DFT results

A surface Ru atom (bonded to H, 6 Al and 4 Ru, and to C and Pt of the adsorbate; 0.2 Å above the adsorbate-free surface's top heavy atom) beside intact adsorbed Pt(MeCp)Me3 on bare RuAl(110) (coverage 1.00 per nm²) was studied in PBEsol ΔSCF on r2SCAN+rVV10 geometries (remark: its lab check passed, but had no case like this; partly dissociated, with a bond stretched by over 18%; at best metastable, as a reacted form is lower), where its Ru 3d5/2 BE shift from the substrate signal equals 0.43 eV.